PBEsol run on Fe3Al2Si (iron aluminum silicide) [P-3m1] finished: polycrystalline transverse sound velocity = 4.542 km s⁻¹, θ_D from elastic constants = 675.8 K
PBEsol run on SmFe2C2 (samarium iron carbide) [I4/mmm] finished: polycrystalline transverse sound velocity = 3.306 km s⁻¹, θ_D from elastic constants = 483.2 K
HSE06 run on ZrPdGe (zirconium palladium germanide) [P63mc] finished: polycrystalline transverse sound velocity = 2.866 km s⁻¹, θ_D from elastic constants = 366.1 K
r2SCAN run on Ni9ZnSn2 intermetallic [P4/mmm] finished: polycrystalline transverse sound velocity = 2.971 km s⁻¹, θ_D from elastic constants = 431.2 K
PBEsol run on KTaO3 [Cmmm] finished: polycrystalline transverse sound velocity = 3.067 km s⁻¹, θ_D from elastic constants = 430.8 K [experiment: KTaO3 (Pm-3m): Debye temperature = 311 K (single crystal)]
PBEsol run on TiMnIrRu intermetallic [P42/mmc] finished: polycrystalline transverse sound velocity = 3.072 km s⁻¹, θ_D from elastic constants = 426.7 K
PBEsol run on VAu3 intermetallic [P63/mmc] (remark: not the ground state) finished: polycrystalline transverse sound velocity = 1.543 km s⁻¹, θ_D from elastic constants = 204.4 K
PBEsol run on Al2In4SbPAs4 [Cm] finished: polycrystalline transverse sound velocity = 2.440 km s⁻¹, θ_D from elastic constants = 270.9 K
PET-OMat-S (machine-learned potential) run on Sn2GeTeSe3 [P1], P1 order with 46% unlike pairs finished: polycrystalline transverse sound velocity = 1.375 km s⁻¹, θ_D from elastic constants = 150.3 K
MACE-MPA-0 (machine-learned potential) run on AgZn2GaS4 [Ama2] finished: polycrystalline transverse sound velocity = 2.233 km s⁻¹, θ_D from elastic constants = 269.4 K
r2SCAN run on PNi2GaO6 [R3] finished: polycrystalline transverse sound velocity = 3.881 km s⁻¹, θ_D from elastic constants = 623.0 K
MACE-MPA-0 (machine-learned potential) run on MnFe4Pt2Ni intermetallic [P2/m], P2/m order finished: polycrystalline transverse sound velocity = 2.536 km s⁻¹, θ_D from elastic constants = 358.7 K
r2SCAN run on SrH2F4 [Fddd] finished: polycrystalline transverse sound velocity = 2.216 km s⁻¹, θ_D from elastic constants = 321.9 K
MACE-MPA-0 (machine-learned potential) run on SrCa2Te3 (strontium calcium telluride) [C2/m], C2/m order finished: polycrystalline transverse sound velocity = 2.259 km s⁻¹, θ_D from elastic constants = 228.7 K
Stillinger-Weber (force field) run on Cd2HgZnSe4 (cadmium mercury zinc selenide) [Imm2] finished: polycrystalline transverse sound velocity = 2.102 km s⁻¹, θ_D from elastic constants = 234.1 K
PBEsol run on SnSi4O9 [C2] finished: polycrystalline transverse sound velocity = 4.039 km s⁻¹, θ_D from elastic constants = 600.1 K
PBEsol run on B4P3As [R3m] finished: polycrystalline transverse sound velocity = 6.486 km s⁻¹, θ_D from elastic constants = 924.6 K
PET-MAD-S 1.6 (machine-learned potential) run on ZnGa2Po4 [Aem2] finished: polycrystalline transverse sound velocity = 1.505 km s⁻¹, θ_D from elastic constants = 155.4 K
r2SCAN run on Ir7Co intermetallic [I4/mmm] finished: polycrystalline transverse sound velocity = 3.217 km s⁻¹, θ_D from elastic constants = 441.7 K
SevenNet-l3i5+D3(BJ) (machine-learned potential) run on Li2ZnGeS4 [Ama2] finished: polycrystalline transverse sound velocity = 2.465 km s⁻¹, θ_D from elastic constants = 306.7 K
r2SCAN run on CrRu2Ni9 intermetallic [P4/mmm] finished: polycrystalline transverse sound velocity = 3.232 km s⁻¹, θ_D from elastic constants = 475.7 K
PET-OMat-S (machine-learned potential) run on Sc2GeSe4 [P1], P1 order with 61% unlike pairs finished: polycrystalline transverse sound velocity = 2.355 km s⁻¹, θ_D from elastic constants = 268.0 K
PET-MAD-S 1.6 (machine-learned potential) run on Cu2HgGeSe2Te2 [P1] finished: polycrystalline transverse sound velocity = 1.791 km s⁻¹, θ_D from elastic constants = 201.9 K
r2SCAN run on Ag3BrI2 [Imm2] finished: polycrystalline transverse sound velocity = 0.878 km s⁻¹, θ_D from elastic constants = 92.02 K